Simulation summary

Crystal  Case  Theory  Remark  Infrared intensity (per cell, field normal to the surface) [km/mol]
β-Si3N4(0001) with 6.0 NH2 and 6.0 NH per nm²  band of the rock of NH2 bonded to Si (one mode per cell) at the reacting site after the step N-H* + SiMe2(NMe2)2 → N-SiMe(NMe2)2* + CH4, 1.5 nm² cell  GGA-PBEsol  not checked against measurements; the product may have lower forms  41
α-cristobalite SiO₂(101) slab bearing 4.9 NH₂ per square nanometer of surface  band of the wag of CH2 bonded to C and N (mixed with the umbrella of CH3 bonded to C; 3 modes per cell) at the reacting site after the step N-H* + Hf(NEtMe)4 → N-Hf(NEtMe)3* + HNEtMe, slab model with a cell area of 1.6 nm²  rev-vdW-DF2  not checked against measurements; one of several forms of this termination; the product may have lower forms  3.1
H/Si(100)-(2×1) at 1 ML coverage (one H on each dimerized Si)  band of the symmetric C-H stretch of CH2 bonded to C and N (one mode per cell) at the reacting site after the step Si-H* + Hf(NEtMe)4 → Si-Hf(NEtMe)3* + HNEtMe, slab model with a cell area of 1.2 nm²  r²SCAN+rVV10  not checked against measurements; this method's intensities are noisy on Si and Ge, and weak ones by twofold or more; the product may have lower forms  5.8
hydroxylated α-Al₂O₃(0001) slab bearing 15.3 bridging OH per square nanometer of surface  band of the O-H stretch of OH bonded to two Al (the higher in wavenumber of 2 such; 2 modes per cell) at the reacting site before the step O-H* + O-HfCl3* → (O)2HfCl2* + HCl (earlier: HfCl4 binds at O-H and loses Cl as HCl), slab model with a cell area of 1.4 nm²  GGA-PBEsol  not checked against measurements  27